Computed values

r2SCAN+U gives ZnFe2V3O11 (P-1) an average Zn Bader charge of 1.45 e, an average Fe Bader charge of 1.77 e, an average V Bader charge of 2.32 e and an average O Bader charge of -1.09 e. r²SCAN gives aurostibite (gold diantimonide) a real permittivity ε′ at 633 nm of -3.6 and an imaginary part of the dielectric function at 633 nm of 33.